rhombohedral PbSrPBr in R3m, #160, +0.5% [1-100] uniaxial strain; r2SCAN+rVV10; directionally averaged hole effective mass (harmonic mean) 0.813 m₀; E_strain 0.108 meV/atom; uniaxial stress σ (positive in tension) 0.248 GPa
orthorhombic Ba2CuPd3Zn4 in C222, #21, +2% [100] uniaxial strain, lateral dimensions fixed; DFT-HSE06; electronic DOS in a window of about ±0.2 eV centered on the Fermi energy 0.368 states/eV per atom; E_strain 1.739 meV/atom; uniaxial stress σ (positive in tension) 1.251 GPa